DFT results

Formula  Symmetry  System  Theory  Remark  Result
InGa3Al2N6(10-10) slab  P31m  14.5 Å thick film  LDA  -  electron affinity 4.33 eV
CdZnGe2O6(001) slab  C2/c  10.6 Å thick film  SevenNet-0 (machine-learned potential)  -  surface energy 0.90 J m-2
InGa  Cmmm  -  r²SCAN+D3(BJ)  -  average DOS within approximately ±0.4 eV of the Fermi level 0.394 states/eV per atom; mixing energy relative to In and Ga in the I4/mmm structure 41.35 meV per atom
Co2ZnAl3(101) slab  P4/mmm  5.5 Å thick film  LDA  doubtful: it includes the strain energy of another functional's geometry  surface energy 2.24 J m-2
cubic Yb4As3  -  -  PBEsol  -  average DOS within approximately ±0.4 eV of the Fermi level 0.605 states/eV per atom
La3Ta2N6(101) slab  I4/mmm  7.9 Å thick film  optB88-vdW  doubtful  work function Φ 2.79 eV
Au  -  substitutional cadmium impurity (CdAu), 1 out of 27  r²SCAN+SOC  doubtful  average DOS within approximately ±0.4 eV of the Fermi level 0.311 states/eV per atom
TiNbCAs  P-3m1  neutral niobium-on-arsenic antisite defect (NbAs), 32-atom host supercell  r²SCAN+rVV10  -  average DOS within approximately ±0.4 eV of the Fermi level 0.354 states/eV per atom
MgLaPd2Ga  I-4m2  -  r2SCAN  -  cell parameter a 4.155 Å; lattice parameter c 11.84 Å
BaSr4O5(010) slab  C2/m  3.7 Å thick film  r2SCAN  -  calculated direct band gap 2.315 eV
MgHgO2  R-3m  -  MACE-MPA-0+D3(BJ) (machine-learned potential)  -  Voigt–Reuss–Hill shear modulus 28.78 GPa; Young's modulus (Voigt–Reuss–Hill average) 78.47 GPa; elastic stiffness constant C11 142.4 GPa; elastic stiffness constant C12 44.83 GPa; elastic stiffness constant C13 48.35 GPa; elastic stiffness constant C33 364.8 GPa
HfRhNi2  P4/mmm  Pd substituting for Rh, 1 in 8  r2SCAN  -  cell parameter a 3.761 Å; lattice parameter c 3.823 Å; average of the 12 shortest interatomic distances from the doping site 2.686 Å; relative variation of the volume per atom 0.142 %